We ran DFT-PBEsol on Ag2NiSn (P4/nmm) (under biaxial strain of -4.5% in the (001) plane) and found that its strain perpendicular to the (001) plane is 8.446 %.

When ordered Cd0.5Zn0.5S (P-4m2) (under biaxial strain of +2.25% in the (001) plane) is calculated with DFT-PBEsol, the strain perpendicular to the (001) plane is -3.049 %.

When γ-TiH (P42/mmc) (-2.4% biaxial strain in the (001) plane) is calculated with DFT-r2SCAN, the strain perpendicular to the (001) plane is 2.106 %.

We ran DFT-PBEsol on ordered Ge0.5Si0.5O2 (P-421m) (under biaxial strain of +1% in the (001) plane) and found that its strain perpendicular to the (001) plane is -0.547 %.

We ran DFT-PBEsol on ordered Ba0.5Sr0.5WO4 (I-4) (under biaxial strain of +0.75% in the (001) plane) and found that its strain perpendicular to the (001) plane is -0.736 %.

We ran DFT-PBE on CuAu-ordered GaP0.5As0.5 (under biaxial strain of +1% in the (001) plane) and found that its strain perpendicular to the (001) plane is -0.835 %.

When Sr3Ru2O5Br2 (I4/mmm) (+3% biaxial strain in the (001) plane) is calculated with DFT-PBEsol, the strain perpendicular to the (001) plane is -6.254 %.

When ordered CoGe0.4Si0.6 (P4/mmm) (under biaxial strain of +0.5% in the (001) plane) is calculated with DFT-PBE, the strain perpendicular to the (001) plane is -0.618 %.

When rutile-type vanadium(II) fluoride (under biaxial strain of +1% in the (001) plane) is calculated with DFT-PBE, the strain perpendicular to the (001) plane is -0.841 %.

We ran DFT-PBE on zircon-type scandium phosphate (I41/amd) (under biaxial strain of +2% in the (001) plane) and found that its strain perpendicular to the (001) plane is -1.073 %.

We ran DFT-PBE on CoNi2Cu (P4mm) (under biaxial strain of -1% in the (001) plane) and found that its strain perpendicular to the (001) plane is 1.197 %.

When t-hafnium oxide (under biaxial strain of -1.5% in the (001) plane) is calculated with DFT-PBEsol, the strain perpendicular to the (001) plane is 0.695 %.